Computed values

face-centered cubic Al, vacancy–Nb complex (V_Al–Nb_Al), at the energy minimum of the migration path by DFT (PBEsol) (remark: this method missed its lab check) => relaxation volume -5.8 Å³
theta-TaN (P-6m2), Ir on Ta's site by DFT (r2SCAN) (remark: a doubtful electronic state; not checked against measurements) => relaxation volume 1.3 Å³, strain derivative of the formation energy under tensile biaxial strain in the (001) plane -37 meV/%, dE_f/dε (uniaxial stress ∥ [100], tensile ε > 0) -13 meV/%
zinc-blende InP, substitutional Si impurity at the P site, most stable configuration of each charge state by DFT (r2SCAN) => relaxation volume (charge state -1, electron reservoir at the VBM) 4.4 Å³, relaxation volume in charge state -1 with the Fermi level at the conduction band minimum -9.3 Å³, change in formation energy per unit tensile biaxial strain in the (001) plane for charge state -1 with the Fermi level at the valence band maximum -17 meV/%, dE^f/dε under [110] uniaxial tension, charge state -1, E_F = E_V -8 meV/%
hcp Ti, interstitial H, at the energy minimum of the migration path by DFT (PBEsol) (remark: a rival form or path lies close; this method missed its lab check) => relaxation volume 1.8 Å³